Simulation summary

compound & symmetry & system & theory & result \\
\hline
delafossite CuRhO$_{2}$ & R-3m & temperature: 300 & PBEsol & largest principal value of the PBEsol BTE lattice thermal conductivity tensor at 300 K 64.41 W/(m K); κ$_{l}$,avg (300 K, isotopically pure, BTE, PBEsol) 64.72 W/(m K); PBEsol-BTE ratio of four-phonon to total scattering for heat-transporting modes at T = 300 K 21.8 %; MFP above which phonons contribute half of κ$_{L}$ at 300 K from the Boltzmann transport equation with PBEsol 76.2 nm; PBEsol lattice thermal conductivity κ$_{a}$ at T = 300 K from the Peierls–Boltzmann equation 64.41 W/(m K); PBEsol phonon thermal conductivity in the b direction at 300 K from Boltzmann transport theory 64.41 W/(m K) \\
Li$_{2}$CrO$_{3}$ & C2/m & - & harmonic phonons (r2SCAN+U, with PBEsol+U's Born charges) & minimum Γ-point optical phonon frequency using r2SCAN with a Hubbard U correction (imaginary modes negative) 182 1/cm; highest Γ-point phonon frequency without LO-TO splitting (r2SCAN+U) 663 1/cm; wavenumber of the softest cell-doubling mode from r²SCAN+U (negative when imaginary) 88 1/cm; largest imaginary phonon frequency (r2SCAN+U, reported as negative, 0 if none) 0 1/cm; maximum phonon frequency ω$_{max}$ calculated with r²SCAN+U 733 1/cm; mean phonon wavenumber at the r²SCAN+U level 403 1/cm \\
In5SnIrSi2O8S & I4 & - & r2SCANh, of the electrons alone, at long wavelengths & birefringence Δn 0.102; refr. index 2.452 \\
AgAuZn$_{2}$ & Fm-3m & - & r2SCAN & phonon-limited resistivity at 300 K along the most conductive direction (r2SCAN) 6.55 μΩ cm; resistivity anisotropy ρ$_{max}$/ρ$_{min}$ (r2SCAN) 1.00; ρ$_{ph}$(77 K) from Ziman's formula with r2SCAN 1.44 μΩ cm; temperature coefficient of resistivity (TCR) due to electron-phonon scattering at 300 K, calculated with r2SCAN 0.342 % per K; Drude momentum relaxation time at T = 300 K calculated with r²SCAN 8.6 fs; Drude plasma frequency calculated with r2SCAN 9.30 eV \\